amorphous In-Zn oxide (In:Zn = 2:1), In atom (bonded to 6 O at 2.06 to 2.53 Å), defect-free, quenched sample 7
functional: HSE06 on r2SCAN geometries
remark: such values missed their lab check, which had only other elements; a learned potential made the glass
¹¹⁵In quadrupolar coupling constant C_Q: -285 MHz

amorphous In2O3, In atom (neighbours O at 2.14, 2.15, 2.16, 2.18 and 2.34 Å; H at 1.96 Å; nearest metal In at 3.25 Å; 1.96 Å from the defect) at an O vacancy holding two H (charge +2; as one H on metal and a hydroxyl; the missing O was bonded to 4 In; nearest metals In at 2.1 Å, In at 2.1 Å, In at 2.4 Å, In at 2.6 Å and In at 3.5 Å)
functional: LAK on r2SCAN geometries
remark: such values missed their lab check, which had only other elements; a learned potential made the glass
¹¹⁵In quadrupolar coupling constant C_Q: 136 MHz
quadrupolar asymmetry: 0.50

amorphous oxide with a metal composition of In:Ga:Zn = 3:1:1, In atom (bonded to 5 O; 3.88 Å from the defect) at an O vacancy (charge +2; the missing O was bonded to 1 In and 2 Ga; nearest metals Ga at 2.1 Å, Ga at 2.2 Å, In at 2.8 Å, In at 3.4 Å and In at 3.5 Å)
functional: HSE06 on r2SCAN geometries
remark: such values missed their lab check, which had only other elements; a learned potential made the glass
¹¹⁵In quadrupolar coupling constant C_Q: 153 MHz

amorphous InGaO_x (In/Ga = 1/1), In atom (neighbours O at 2.02, 2.08, 2.23 and 2.24 Å; H at 1.79 Å; nearest metal Ga at 2.89 Å; 1.79 Å from the defect) at an O vacancy holding two H (charge +2; as one H on metal and a hydroxyl; the missing O was bonded to 3 In and 1 Ga; nearest metals In at 2.0 Å, In at 2.2 Å, Ga at 2.4 Å, In at 2.8 Å and In at 3.8 Å)
functional: HSE06 on r2SCAN geometries
remark: such values missed their lab check, which had only other elements; a learned potential made the glass
¹¹⁵In quadrupolar coupling constant C_Q: 237 MHz
quadrupolar asymmetry: 0.58

amorphous InGaO_x (In/Ga = 3/1), In atom (bonded to 6 O at 2.13 to 2.35 Å), melt-quench model no. 8, without defects
functional: HSE06 on r2SCAN geometries
remark: such values missed their lab check, which had only other elements; a learned potential made the glass
¹¹⁵In quadrupolar coupling constant C_Q: 151 MHz

amorphous oxide with a metal composition of In:Ga:Zn = 3:2:1, In atom (bonded to 5 O; 2.70 Å from the defect) at interstitial H (charge -1; as H on metal; nearest metals Zn at 1.8 Å, In at 1.8 Å, In at 2.7 Å, Zn at 3.3 Å and Zn at 3.3 Å)
functional: HSE06 on r2SCAN geometries
remark: such values missed their lab check, which had only other elements; a learned potential made the glass; usually not the lowest form at this charge
¹¹⁵In quadrupolar coupling constant C_Q: 212 MHz

amorphous In-Ga-Zn oxide (In:Ga:Zn = 2:3:1), In atom (bonded to 5 O and 1 H; to 6 O without the defect; 2.03 Å from the defect) at an O vacancy holding two H (charge 0; as two H on metals; the missing O was bonded to 1 In, 2 Ga and 1 Zn; nearest metals Ga at 2.0 Å, Ga at 2.2 Å, In at 2.3 Å, Zn at 2.8 Å and Ga at 3.4 Å)
functional: LAK on r2SCAN geometries
remark: such values missed their lab check, which had only other elements; a learned potential made the glass
¹¹⁵In quadrupolar coupling constant C_Q: 254 MHz

amorphous In-Ga oxide (In:Ga = 2:1), In atom (bonded to 6 O; 2.90 Å from the defect) at interstitial H (charge -1; as a hydroxyl; nearest metals In at 2.6 Å, In at 2.6 Å, In at 2.8 Å, In at 2.9 Å and In at 3.3 Å)
functional: LAK on r2SCAN geometries
remark: such values missed their lab check, which had only other elements; a learned potential made the glass; metals trap two of the electrons, and in HSE06 such forms are almost never as stable as charge +1
¹¹⁵In quadrupolar coupling constant C_Q: -221 MHz

amorphous InGaO_x (In/Ga = 1/2), In atom (bonded to 6 O; to 7 O without the defect; 2.28 Å from the defect) at an O vacancy (charge +2; the missing O was bonded to 3 In and 1 Ga; nearest metals Ga at 2.3 Å, In at 2.3 Å, In at 2.4 Å, In at 2.7 Å and Ga at 2.9 Å)
functional: HSE06 on r2SCAN geometries
remark: such values missed their lab check, which had only other elements; a learned potential made the glass
¹¹⁵In quadrupolar coupling constant C_Q: 119 MHz

amorphous InZnO_x (In/Zn = 5/1), In atom (bonded to 5 O; 3.07 Å from the defect) at an O vacancy holding two H (charge +2; as one H on metal and a hydroxyl; the missing O was bonded to 3 In; nearest metals In at 1.9 Å, In at 2.2 Å, In at 2.7 Å, In at 3.1 Å and In at 3.3 Å)
functional: HSE06 on r2SCAN geometries
remark: such values missed their lab check, which had only other elements; a learned potential made the glass; the sign means little, as η is near 1
¹¹⁵In quadrupolar coupling constant C_Q: -227 MHz

amorphous oxide with a metal composition of In:Ga:Zn = 5:1:6, In atom (bonded to 5 O; 2.24 Å from the defect) at an O vacancy (charge +2; the missing O was bonded to 1 In and 2 Zn; nearest metals In at 2.2 Å, Zn at 2.7 Å, Zn at 2.8 Å, Zn at 2.8 Å and Zn at 3.0 Å)
functional: LAK on r2SCAN geometries
remark: such values missed their lab check, which had only other elements; a learned potential made the glass; includes a lasting rearrangement of the glass; the sign means little, as η is near 1
¹¹⁵In quadrupolar coupling constant C_Q: 296 MHz

amorphous oxide with a metal composition of In:Ga:Zn = 5:1:3, In atom (bonded to 5 O; 3.41 Å from the defect) at an O vacancy holding two H (charge 0; as two H on metals; the missing O was bonded to 2 In, 1 Ga and 1 Zn; nearest metals Zn at 2.1 Å, Ga at 2.1 Å, In at 2.2 Å, In at 2.3 Å and In at 3.4 Å)
functional: LAK on r2SCAN geometries
remark: such values missed their lab check, which had only other elements; a learned potential made the glass
¹¹⁵In quadrupolar coupling constant C_Q: 175 MHz

amorphous oxide with a metal composition of In:Ga:Zn = 4:1:1, In atom (bonded to 5 O; 3.96 Å from the defect) at interstitial H (charge -1; as H on metal; nearest metals Ga at 1.6 Å, Zn at 1.8 Å, In at 2.5 Å, Zn at 2.7 Å and Ga at 3.1 Å)
functional: HSE06 on r2SCAN geometries
remark: such values missed their lab check, which had only other elements; a learned potential made the glass; usually not the lowest form at this charge; includes a lasting rearrangement of the glass
¹¹⁵In quadrupolar coupling constant C_Q: 263 MHz

am-InGaZnO₄, In atom (bonded to 6 O; 2.89 Å from the defect) at an O vacancy holding one H (charge -1; as H on metal; the missing O was bonded to 2 Ga and 1 Zn; nearest metals Ga at 1.5 Å, Ga at 1.5 Å, Zn at 2.0 Å, Zn at 3.8 Å and In at 3.8 Å)
functional: r2SCAN
remark: such values missed their lab check, which had only other elements; a learned potential made the glass; metals trap two of the electrons, and in HSE06 such forms are almost never as stable as charge +1
¹¹⁵In quadrupolar coupling constant C_Q: 155 MHz
quadrupolar asymmetry: 0.68

amorphous InZnO_x (In/Zn = 1/2), In atom (bonded to 6 O; 3.45 Å from the defect) at interstitial H (charge -1; as H on metal; nearest metals In at 1.9 Å, In at 2.0 Å, Zn at 2.8 Å, In at 2.9 Å and Zn at 3.1 Å)
functional: r2SCAN
remark: such values missed their lab check, which had only other elements; a learned potential made the glass; usually not the lowest form at this charge
¹¹⁵In quadrupolar coupling constant C_Q: -147 MHz
quadrupolar asymmetry: 0.65

amorphous In-Zn oxide (In:Zn = 1:1), In atom (bonded to 6 O; 3.52 Å from the defect) at interstitial H (charge -1; as H on metal; nearest metals Zn at 1.7 Å, Zn at 1.7 Å, Zn at 2.1 Å, In at 3.4 Å and Zn at 3.5 Å)
functional: r2SCAN
remark: such values missed their lab check, which had only other elements; a learned potential made the glass; usually not the lowest form at this charge; includes a lasting rearrangement of the glass
¹¹⁵In quadrupolar coupling constant C_Q: 243 MHz
quadrupolar asymmetry: 0.71